First-principles data

According to DFT (r2SCAN), GeMn$_3$N in #221 has a Ge quadrupolar coupling magnitude of 25.4 MHz, a highest nuclear quadrupole resonance frequency of germanium of 4.23 MHz, a V$_{zz}$(N) of 0.16 ×10²¹ V/m², an asymmetry parameter of the electric field gradient at N of 0.00, a N quadrupolar coupling magnitude of 0.078 MHz and a highest nuclear quadrupole resonance frequency of nitrogen of 0.058 MHz.